DFT results

* AgCuF4 (space group P21/c): DFT (r2SCAN) magnetic moment 0.0 μB per atom
* FeSiO4 (space group I-4, no. 82): r2SCAN+U magnetic moment 0.0 μB per atom
* Cs2NbSCl5 (space group I4mm, no. 107): r2SCANh calculated band gap 3.0 eV
* BaNi3V2O8(OH)2 (space group R-3m, no. 166): DFT (r2SCAN) largest atomic moment 1.61 μB